Formula, Space group, Case, Functional, Remark, Result
SrCaZrPbO₆, R3, -, DFT-r2SCAN, doubtful, directional harmonic mean hole mass ⟨1/mh*⟩⁻¹ 1.974 mₑ; enthalpy of mixing ΔH_mix from the R3 end members Ca₂ZrPbO₆ and Sr₂ZrPbO₆ 10.80 meV atom⁻¹
Fr₂LiYAt₆, I4/mmm, "astatine-site bromine, 1-in-18 replacement", r²SCAN+D3(BJ), -, substitutional energy -0.91 eV
Mg3Au2Zn2, Cmmm, "(100) surface, 10.1 Å film", r²SCAN+SOC, -, electron work function 4.15 eV
Rh₂Al₅, P6₃/mmc, "rhodium-site magnesium (12-fold site), 1-in-8 replacement", DFT-r2SCAN, -, density of electronic states g(E) within roughly 0.4 eV on either side of the Fermi level 0.239 states/eV per atom